DFT results

When bismuth substituting for silicon (next to 1 Ir, 7 Nb and 1 Si) in monoclinic niobium iridium silicide (Nb2IrSi2) (C2/m) (1 of 12 replaced) is calculated with DFT (PBEsol), the substitution energy is 3.06 eV. When gallium substituting for germanium (next to 4 Ni, 1 Pd and 4 Pt) in tetragonal palladium platinum nickel germanide (PdPtNi2Ge2) (P4mm) (1 of 8 replaced) is calculated with SevenNet-l3i5 (machine-learned potential), the substitution energy is -0.17 eV. When Ba substituting for La in LaRuSi2 (P21/m) (1 in 8) is calculated with r2SCAN+SOC (remark: doubtful: it includes the strain energy of another functional's geometry), the substitution energy is 1.74 eV. When silver substituting for nickel in cubic Ni4CuIn intermetallic (F-43m) (1 of 16 replaced) is calculated with rSCAN (remark: not the ground state; doubtful: it includes the strain energy of another functional's geometry), the substitution energy is 1.10 eV. When antimony substituting for molybdenum in GaMo2C MAX phase (P63/mmc) (1 of 16 replaced) is calculated with r2SCAN+SOC (remark: doubtful: it includes the strain energy of another functional's geometry), the substitution energy is 4.07 eV. When chromium substituting for platinum in fluorite-type Sn2Pt (Fm-3m) (1 of 8 replaced) is calculated with DFT-LDA, the substitution energy is 2.19 eV. We ran DFT-LDA on antimony substituting for phosphorus in a sheet of AgP2VS6 (1 of 4 replaced) (remark: not the ground state; doubtful: it includes the strain energy of another functional's geometry) and found that its substitution energy is 1.54 eV. We ran r2SCAN meta-GGA on lead substituting for copper in stannite HgCu2SiTe4 (1 of 10 replaced) and found that its substitution energy is 1.21 eV. We ran PET-OMAD-S (machine-learned potential) on silver substituting for titanium in L12 titanium trialuminide (Pm-3m) (1 of 8 replaced) and found that its substitution energy is 1.77 eV. When bismuth substituting for niobium in cubic potassium niobium tin oxide (K2NbSnO6) (Fm-3m) (1 of 4 replaced) is calculated with HSE06 hybrid DFT (remark: doubtful: it includes the strain energy of another functional's geometry), the substitution energy is 8.33 eV. We ran HSE06 hybrid DFT on aluminum substituting for germanium (10-fold site) in monoclinic ordered Hf0.25Ti0.75Ge0.5Si1.5 (C2) (1 of 6 replaced) (remark: doubtful: it includes the strain energy of another functional's geometry) and found that its substitution energy is 0.15 eV. We ran GAM on N substituting for O in antiperovskite Ba3SnO (Pm-3m) (1 in 8) (remark: doubtful) and found that its substitution energy is 4.32 eV. When yttrium substituting for hafnium in tetragonal hafnium niobium titanium carbide (HfNbTi3C5) (I4mm) (1 of 5 replaced) is calculated with HSE06 hybrid DFT (remark: doubtful: it includes the strain energy of another functional's geometry), the substitution energy is 2.69 eV. When silver substituting for zinc (site 1 of 2) in orthorhombic beryllium zinc oxide (BeZn3O4) (Pmn21) (1 of 12 replaced) is calculated with HSE06 hybrid DFT (remark: doubtful: it includes the strain energy of another functional's geometry), the substitution energy is 4.30 eV. When nickel substituting for rhodium (site 1 of 2) in cubic Ti6Rh7Al16 intermetallic (Fm-3m) (1 of 7 replaced) is calculated with r2SCAN meta-GGA, the substitution energy is 0.70 eV. When lithium substituting for copper in orthorhombic ZrCuGa intermetallic (Pnma) (1 of 8 replaced) is calculated with HSE06 hybrid DFT, the substitution energy is 0.43 eV.